{"formula": "4H-silicon carbide", "case": "Cl(C) center, substitutional site 2b, coordination number 4 with Si ligands, mean bond length at the site 1.88 Å", "xc": "r2SCAN", "remark": "this charge state isn't settled", "Bader charge of the Cl atom in charge state +3 [e]": -0.94, "Bader charge of the Cl atom in charge state 0 [e]": -0.88, "Bader charge of the Cl atom in charge state -1 [e]": -0.90}